Ni6Ge2Si (P-62m, #189) (+2% biaxial strain parallel to (0001), zero out-of-plane strain) was studied in HSE06 hybrid DFT, where its DOS within ~0.2 eV of EF equals 0.210 states/eV per atom.
P2Se (P2_1/m, #11) was studied in HSE06+D3(BJ) (remark: doubtful: it includes the strain energy of another functional's geometry), where its ΔHf equals -0.01 eV/atom.
L12 PtNi3 (Pm-3m) (+1% biaxial strain in the (110) plane) was studied in r2SCAN meta-GGA, where its DOS within ~0.2 eV of EF equals 1.152 states/eV per atom, its mean Fermi speed equals 3.027 10⁵ m/s, its spin polarization P close to the Fermi level equals -72.84 %, its largest local spin magnetic moment μ_spin equals 0.896 μ_B, its elastic strain energy equals 1.984 meV per atom and its mean in-plane stress σ∥ (positive = tensile) equals 3.441 GPa.
Within GLLB-SC, MgZnSe2 (P3m1, #156) is found to have a direction-averaged hole mass mh (harmonic mean) of 0.417 m₀.
Sc2RuCo (P4/mmm, #123) was studied in PET-OMAD-S (machine-learned potential), where its stiffness matrix element C44 equals 46.20 GPa, its isotropic Poisson ratio (VRH) equals 0.311, its longitudinal acoustic velocity (polycrystalline average) equals 5.506 km s⁻¹, its vt (polycrystal) equals 2.883 km s⁻¹ and its Debye temperature from elastic constants equals 387.5 K.
Within MACE-MPA-0 (machine-learned potential), MgPbSn4S6 (P2/m, #10) is found to have a shear modulus (VRH average) of 22.09 GPa, a Young's modulus (Voigt–Reuss–Hill average) of 57.88 GPa, a highest zone-center phonon frequency of the computed cell of 256.4 cm-1, an isotropic Poisson ratio (VRH) of 0.310, a longitudinal acoustic velocity (polycrystalline average) of 3.973 km s⁻¹ and a vt (polycrystal) of 2.084 km s⁻¹.
Within DD-r2SCANH, In3GaP3As (Amm2, #38) is found to have a calculated bandgap energy of 1.31 eV.
Within GGA-PBEsol, NaCd2AlS4 (I-42m) is found to have a calculated minimum direct energy gap of 1.982 eV.
InAl2P2As (I-4m2, #119) was studied in evGW@r2SCAN, where its calculated bandgap energy equals 2.22 eV.
Within r2SCAN+D3(BJ), HfSeTe (P3m1) (+2.4% uniaxial strain along [11-20]) is found to have a DOS within ~0.2 eV of EF of 0.165 states/eV per atom, an elastic strain energy of 4.344 meV per atom and an axial stress under uniaxial loading (tensile positive) of 2.154 GPa.
InAl2P2Sb (Imm2, #44) was studied in r2SCAN meta-GGA, where its ΔHf equals -0.45 eV/atom.
Within AM05, CsCuSe (Cmcm, #63) (remark: doubtful: it relaxed to a cell whose proportions differ from the given one's by over 8%) is found to have a minimum optical phonon frequency ω_min at the Γ point (imaginary modes negative) of 25.49 cm-1.
Within r2SCAN meta-GGA, In2TeS (Pmn2_1, #31) (under uniaxial strain of +2% in the [001] direction, other dimensions fixed) is found to have a mean nearest-neighbour distance of 2.640 Å, a shortest S nearest-neighbour distance of 2.550 Å and a largest S–ligand distance in the first coordination shell of 2.607 Å.
Within PET-OMat-S (machine-learned potential), Ca2ZrMnO6 (Fm-3m, #225) (remark: not the ground state) is found to have a mean atomic volume of 12.3 Å^3/atom.
Within HSE06 hybrid DFT, K3Ag3BiP (R3m, #160) (remark: doubtful: it includes the strain energy of another functional's geometry) is found to have an E_mix (ref. K3Ag3Bi2 and K3Ag3P2, both R-3m) of 15.09 meV per atom.
LuMo5 (P4/mmm, #123) (-0.5% [100] uniaxial strain) was studied in PET-OMAD-S (machine-learned potential), where its elastic strain energy equals 0.312 meV per atom and its axial stress under uniaxial loading (tensile positive) equals -1.232 GPa.
Within vdW-DF3-opt1, Ca2Mg2AsS2Cl (Imm2, #44) is found to have a direction-averaged hole mass mh (harmonic mean) of 0.537 m₀.
WMoRu3Ir3 (Amm2) was studied in WC, where its DOS within ~0.2 eV of EF equals 0.547 states/eV per atom.
CaMg3Te4 (P-43m) was studied in r2SCAN meta-GGA, where its highest zone-center phonon frequency of the computed cell equals 265.1 cm-1 and its E_mix (ref. MgTe and CaTe, both F-43m) equals 26.32 meV per atom.
Within optB88-vdW, LaAuSe2 (Pnnm, #58) (biaxial ε∥ = -4.5%, (010) plane) is found to have an elastic strain energy of 12.24 meV per atom and a mean in-plane stress σ∥ (positive = tensile) of -1.574 GPa.
Within HSE03, Au2CuSn (R3m, #160) is found to have a mean atomic volume of 19.2 Å^3/atom.
Ga4N3As (Pmm2, #25) was studied in HSE06 hybrid DFT (remark: doubtful: it includes the strain energy of another functional's geometry), where its ΔHf equals -0.28 eV/atom.
Within PET-OMat-S (machine-learned potential), CaLaRuNi (Amm2, #38) is found to have a minimum optical phonon frequency ω_min at the Γ point (imaginary modes negative) of 60.67 cm-1.
Within MS-PBEl, infinite-layer CaCuO2 (-1% [100] uniaxial strain) is found to have a DOS within ~0.2 eV of EF of 0.172 states/eV per atom, a mean Fermi speed of 6.911 10⁵ m/s, an elastic strain energy of 1.040 meV per atom and an axial stress under uniaxial loading (tensile positive) of -2.316 GPa.
1T-niobium(IV) selenide was studied in r2SCAN+D3(BJ), where its minimum optical phonon frequency ω_min at the Γ point (imaginary modes negative) equals 153.1 cm-1.
Within r2SCAN+rVV10, BSi2As (I-42d, #122) (at the lattice parameters of BSi2P) (remark: doubtful: the gap is so narrow that the bands may be crossed or inverted) is found to have a calculated bandgap energy of 0.12 eV.
Within B3LYP, La4Al3GaO12 (P-1, #2) is found to have a mean atomic volume of 11.4 Å^3/atom.
Within r2SCAN meta-GGA, AgAlCl3Br (P1) is found to have a minimum optical phonon frequency ω_min at the Γ point (imaginary modes negative) of 26.55 cm-1, an ε∞ (isotropic average) of 2.739 and an isotropically averaged refractive index n(λ → ∞) of 1.655.
Within GGA-PBEsol, Y2CoAl3 (Cm, #8) is found to have a DOS within ~0.2 eV of EF of 0.803 states/eV per atom, a shear modulus (VRH average) of 36.06 GPa, a Young's modulus (Voigt–Reuss–Hill average) of 94.92 GPa, a ħω_p (directional average) of 3.188 eV, a ⟨ρλ⟩ (orientational average) of 15.79 10⁻¹⁶ Ω m² and an isotropic Poisson ratio (VRH) of 0.316.
post-perovskite calcium metastannate (-2% [100] uniaxial strain) was studied in PET-OMat-S+D3(BJ) (machine-learned potential), where its elastic strain energy equals 5.049 meV per atom and its axial stress under uniaxial loading (tensile positive) equals -6.662 GPa.
Al5Sb3As2 (Cm, #8) (biaxial ε∥ = +2.25%, (001) plane) was studied in HSE06 hybrid DFT, where its lattice parameter a equals 14.30 Å, its b lattice parameter equals 4.320 Å, its c-axis length equals 10.34 Å, its ρ_calc equals 3.946 g cm⁻³, its mean nearest-neighbour distance equals 2.568 Å and its shortest Al nearest-neighbour distance equals 2.481 Å.
Within PET-OMat-S (machine-learned potential), CaAgSiGe2 (I4mm) (remark: without LO-TO splitting) is found to have a maximum zone-center phonon frequency (no LO-TO splitting) of 333 cm-1.